DFT results

compound	symmetry	case	method	formation energy with Fermi level at valence band top (charge +2) [eV]	formation energy with Fermi level at valence band top (charge +1) [eV]	formation energy with Fermi level at valence band top (charge 0) [eV]	formation energy with Fermi level at valence band top (charge -1) [eV]	formation energy with Fermi level at valence band top (charge -2) [eV]
MgSn2O5	Cmcm	interstitial O, in the growth that favours it most	r2SCAN with HSE06 band edges	0.72	1.50	2.59	5.72	8.48